Crystal & System & Method & Remark & ¹¹⁵In quadrupolar coupling constant C_Q [MHz] \\
\hline
a-InGaZnO$_4$ (low density, 4.75 g/cc) & In atom (bonded to 4 O; 3.60 Å from the defect) at an O vacancy (charge 0; the missing O was bonded to 1 In, 1 Ga and 2 Zn; nearest metals Zn at 2.1 Å, Ga at 2.2 Å, In at 2.3 Å, Zn at 2.4 Å and Zn at 3.0 Å) & HSE06 on r2SCAN geometries & such values missed their lab check, which had only other elements; a learned potential made the glass & -341 \\